DFT results

At the r2SCAN+rVV10//rev-vdW-DF2 level, the cyclic surface species cyclo[CH2CH2CH2CHCH] on the mixed aluminum/iridium-terminated IrAl(110) face (remark: the same calculation in rev-vdW-DF2 missed its lab check) shows a surface binding energy of the adsorbate, Eb (negative if bound) of -1.65 eV and a formation energy (reference species: CH4(g), H2(g)) of 3.77 eV.
At the harmonic transition-state theory on r2SCAN+rVV10//rev-vdW-DF2 level, the reaction HCl* + O* → OH* + Cl* on Si-terminated MnP-type RhSi(011) (axes b < a < c) (remark: the same calculation in rev-vdW-DF2 missed its lab check on barriers) shows a log10 k_fwd (s⁻¹ per site, unit coverages) at 200 °C of 12.4, a log10 k_fwd (s⁻¹ per site, unit coverages) at 300 °C of 12.5, a log10 k_fwd (s⁻¹ per site, unit coverages) at 400 °C of 12.6 and a lg(k_rev/s⁻¹) at 300 °C, site-normalised, unit coverages of -8.8.
At the harmonic transition-state theory on optB88-vdW//rev-vdW-DF2 level, the elementary step *Al(CH3CH(CH3)O)I → *Al(CH3CH(CH3)O) + *I on the Al termination of Al3Ti(110) (remark: the same calculation in rev-vdW-DF2 missed its lab check on barriers) shows a log10 k_fwd (s⁻¹) at 200 °C of 5.7, a log10 k_fwd (s⁻¹) at 300 °C of 7.0, a log10 k_fwd (s⁻¹) at 400 °C of 7.9 and a lg(k_rev/s⁻¹) at 300 °C, site-normalised, unit coverages of 12.8.
According to HSE06-D3//r2SCAN+rVV10, SiMe3Cl adsorbed on fluorinated monoclinic HfO2(001), with 7.6 bridging F per nm² (coverage 0.95 per nm², reacted: split into SiC3H9 (on O) and Cl (on Hf), 1 Si-Cl bond opened) (remark: not checked against measurements; one of several forms of this termination; the surface is metastable, as it has a lower form; other products may be lower) has an energy of reactive adsorption from the gas phase, negative for exothermic adsorption of -1.52 eV.
According to r2SCAN, the vacancy–N complex (Vac(In)–N(O)) in Ga1 In1 O4 Zn1 [P2/m, #10] (Ga and Zn ordered in rows, charge +4, C1 symmetry, local vibrational mode: the 3rd highest of 5, mainly a stretch of O-N) (remark: the structure may be metastable in r2SCAN) has a fractional contribution to the kinetic energy of the mode from one oxygen atom located 1.30 Å from the defect nitrogen of 0.43, a fractional contribution to the kinetic energy of the mode from one oxygen atom located 1.24 Å from the defect nitrogen of 0.22, a fractional contribution to the kinetic energy of the mode from one oxygen atom located 1.23 Å from the defect nitrogen of 0.20 and a fractional contribution of the defect's nitrogen atom to the kinetic energy of the mode of 0.15.
According to RPBE at r2SCAN's lattice, the Cl–Sb complex (Cl(i)–Sb(Si)) in Si (charge state 0, C1 symmetry) (remark: may depend on the cell's size and k-points) has a chlorine–silicon bond distance in the defect center of 2.110 Å.
At the rev-vdW-DF2 level, SiH3I on Si-terminated TaSi2(10-12) shows a shortest I–Ta bond length between adsorbate and surface of 3.12 Å, a Si–H bond length in the adsorbate of 1.49 Å and a Si–I bond length in the adsorbate of 2.51 Å.
At the HSE06 level, Al at an interstitial site in In1 P1 (each chemical potential set to the energy per atom of the pure element) (remark: a lower state may be missing; not checked against measurements) shows a formation energy ΔEf with the Fermi level at the center of the bandgap of 1.79 eV, a most stable charge state with the Fermi level at midgap of 3 e, an E_f(q = +3, EF = E_VBM) of -0.33 eV, an E_f(q = +2, EF = E_VBM) of 0.45 eV and an E_f(q = +1, EF = E_VBM) of 1.61 eV.